The reaction O-H* + HfI4 → O-HfI3* + HI at a full inhibitor layer of trimethoxy(propyl)silane (bound by Si(nPr)(OMe)3 + H* → SiC5H13O2* + CH4O; 2.5 per nm²) on amorphous HfO$_{2}$ with 6.7 OH/nm² (1.19 nm² of surface per supercell) was studied in rev-vdW-DF2//r2SCAN+rVV10 (remark: not checked against measurements; one patch of a glass that a learned potential made; the separated products may be too high), where its net reaction energy with reactants and products at infinite separation equals -0.13 eV. the gas-phase dissociative ionization e⁻ + Al(iBu)2 → Al(iBu) + iBu⁺ (rearranged) + 2 e⁻ was studied in B2GP-PLYP-D3(BJ)//ωB97X-D3(BJ) (remark: not checked against measurements), where its thermochemical threshold E$_{th}$(0 K) equals 8.24 eV. Within CCSD(T)//ωB97X-D3(BJ), gas-phase negative ion formation via e⁻ + AsH$_{2}$Br → AsH$_{2}$ + Br⁻ (remark: not checked against measurements) is found to have a thermochemical threshold E$_{th}$(0 K) of -0.73 eV. The reaction MoCl5 → MoCl4* + Cl* at a full inhibitor layer of acetylacetone (enol) (bound by Hacac → C5H7O2* + ½ H2; 2.4 per nm²), less one molecule per cell, on clean platinum (111) surface (at a gas pressure of 10 Pa, in a 1.67 nm² simulation cell) was studied in transition-state theory on rev-vdW-DF2//r2SCAN+rVV10 (remark: not checked against measurements; with estimated vibrations), where its log10 of the reverse rate constant in s⁻¹ at 400 °C equals 10.7. Within HSE06 on r2SCAN geometries, an O atom (bonded to 2 Ga and 2 Zn at 1.87 to 2.38 Å) in amorphous GaZnO_x (Ga/Zn = 1/2) (defect-free, melt-quenched sample 2) (remark: such values missed their lab check; a learned potential made the glass) is found to have a C_Q (e²qQ/h) of ¹⁷O of 3.87 MHz. Zn$_{Zr}$ in ordered Hf$_{0.5}$Zr$_{0.5}$O$_{2}$ (space group Cmmm, No. 65) (atoms exchanged with reservoirs of the pure elements) was studied in rev-vdW-DF2 with HSE06 band edges (remark: not checked against measurements), where its E$_{form}$ (E$_{F}$ at midgap) equals 6.74 eV and its lowest-formation-energy charge state at midgap equals -2 e. Within GGA-PBEsol, the band of the N-H stretch of weakly hydrogen-bonded NH bonded to three Ga (6 modes per cell) on NH$_{2}$/H-terminated GaN(10$\bar{1}$0) (one NH$_{2}$ on each surface Ga, one H on each surface N) (computational cell 1.0 nm² in area) is found to have a harmonic vibrational frequency (intensity-weighted average) of 3197 cm-1. Within harmonic transition-state theory on optB88-vdW//rev-vdW-DF2, the dissociation of adsorbed CH$_{3}$C(CH)CH$_{2}$ into adsorbed CH$_{2}$C(CH)CH$_{2}$ and H on Ru(10$\bar{1}$5) (remark: the same calculation in rev-vdW-DF2 missed its lab check on barriers) is found to have a log10 k$_{fwd}$ (s⁻¹) at 200 °C of 12.2, a log10 k$_{fwd}$ (s⁻¹) at 300 °C of 12.3, a log10 k$_{fwd}$ (s⁻¹) at 400 °C of 12.3 and a lg(k$_{rev}$/s⁻¹) at 300 °C, site-normalised, unit coverages of 6.3. Within ωB97M-V//ωB97X-D3(BJ), gaseous Ge(NHMe) (name: (methylamido)germanium) (remark: not checked against measurements) is found to have an adiabatic ionization potential of 6.58 eV. the protonolysis reaction RhF$_{6}$(g) + N$_{2}$H$_{4}$(g) → Rh(NH$_{2}$NH)F$_{5}$(g) + HF(g) was studied in r2SCAN-D4//ωB97X-D3(BJ) (remark: the same calculation in ωB97M-V missed its lab check on transition metals' reaction enthalpies; a species has a lower, rearranged form; a species is a high-lying quartet, not what would really form), where its enthalpy of reaction at 298 K equals -220.9 kJ/mol. HBr on wurtzite ZnO(0001) hydroxylated with 5.6 bridging OH per square nanometre (coverage 0.92 per nm², reacted: split into Br (on Zn) and H (on O), 1 Br-H bond opened) was studied in RPBE-D3//r2SCAN+rVV10 (remark: not checked against measurements; the slab has an unscreened polarization field; other products may be lower), where its reactive adsorption energy from the gas (negative if exothermic) equals -2.47 eV. a c-ZrO$_{2}$ (111) slab in vacuum (Fm-3m, 5 cation layers) (in-plane lattice relaxed, with areas as cut, bare, held to its symmetry) was studied in PBEsol on r2SCAN+rVV10 geometries (remark: not checked against measurements; keeps its phase only while its symmetry is held), where its surface formation energy (mean of both faces) equals 0.87 J/m², its total energy relative to the bulk m-phase (P21/c) equals 386.1 meV per cation and its size of the vacuum-level shift from one face to the other equals 0.00 eV. Within r2SCAN+rVV10, one Ne atom in hydrogenated amorphous carbon with 36 atomic percent hydrogen (simulated as C$_{96}$H$_{54}$) (site: one cell's bottleneck, ring: 21 C, center to nearest atom of undisturbed glass: 1.44 Å, shortest contact: Ne–H 1.91 Å) (remark: not checked against measurements; the glass is a bond-switching model) is found to have a gas permeation barrier, taken as the maximum insertion energy along the easiest path through the glass with respect to the free gas of 0.68 eV, a percolation barrier for diffusion through the glass, measured from the deepest site of 0.83 eV and a zero-point energy (ZPE) correction to the energy barrier for permeation of 0.03 eV. Within B2GP-PLYP-D3(BJ)//ωB97X-D3(BJ), the gas-phase ion-pair formation e⁻ + Ga(OEt)3 → Ga(OEt)2⁻ + OEt⁺ (rearranged) + e⁻ (remark: not checked against measurements) is found to have a thermochemical threshold E$_{th}$(0 K) of 7.91 eV. sphalerite-type ZnO with Cd occupying 4.17% of the cation sublattice (fully relaxed, single Zn$_{46}$Cd$_{2}$O$_{48}$ SQS) was studied in r²SCAN (remark: the same calculation in HSE06 missed its lab check), where its calculated band gap E$_{g}$ (counting any defect levels) equals 1.06 eV. Within r2SCAN+rVV10, N$_{2}$O adsorbed on silicon (100)-(2×1) with one NH$_{2}$ and one H on every dimer, the NH$_{2}$ groups lined up on the same side of the row (non-dissociative adsorption, θ = 0.85 nm⁻²) (remark: at best metastable, as a reacted form is lower in r2SCAN+rVV10) is found to have a minimum non-bonding separation of adsorbate N from surface H of 2.56 Å, a largest N-O bond length change upon adsorption of -0.003 Å and a largest change in nitrogen-nitrogen bond length on adsorption of 0.000 Å.